optB88-vdW gives the (11-20) facet of CsAuF₆ (R-3) (11.9 Å film) a calculated energy band gap of 2.2 eV.
DFT (LDA) gives NaAuC₂ (P4/mmm) a cell volume per atom of 17 A^3/atom.
DFT-r2SCAN predicts that Ra₂CaWO₆ (Fm-3m) has an a-axis lattice constant of 8.520 angstrom, a mass density of 8.291 g/cm3, a ⟨dNN⟩ of 2.192 angstrom and a smallest interatomic separation of 1.938 angstrom.
MACE-MPA-0 (machine-learned potential) predicts that a neutral B monovacancy (4-fold site) in VB₃ (R-3m) (32-atom cell, V-rich) has an energy of formation of 0.6 eV.
MACE-MPA-0 (machine-learned potential) gives V substituting for Nb in Hf4NbC4 (I4/m) (1 in 4) a substitution energy of 0.4 eV.
DFT-r2SCAN gives TaRuO4 (I41md) a cell volume per atom of 11 A^3/atom.
vdW-DF3-opt2 gives the (1 0 0) facet of LaIr₂GeSi (I4mm) (8.3 Å film) an electron work function of 4.2 eV.
rVV10 gives a 2D slab of HfW₂O₈ (P-3m1) (2 layers) a calculated energy band gap of 3.7 eV.